Calculated properties

According to HSE06 on r2SCAN geometries, an O atom (bonded to 2 In, 1 Ga and 1 Zn; 3.25 Å from the defect) at an O vacancy holding two H (charge 0; as two H on metals; the missing O was bonded to 1 In, 1 Ga and 1 Zn; nearest metals Zn at 2.6 Å, In at 2.6 Å, Ga at 2.7 Å, Zn at 2.9 Å and Zn at 3.2 Å) in amorphous InGaZnO4 of low density (5.53 g/cm³) (remark: such values missed their lab check; a learned potential made the glass) has a quadrupole coupling C_Q of ¹⁷O of -2.76 MHz.